| Compound | Space group | Theory | Average distance from Ru to its 4 nearest neighbors [Å] |
|---|---|---|---|
| orthorhombic Y2CoRu3P4 | No. 21 | DFT (r2SCAN) | 2.327 |
| orthorhombic Y2Co3RuP4 | No. 21 | DFT (r2SCAN) | 2.306 |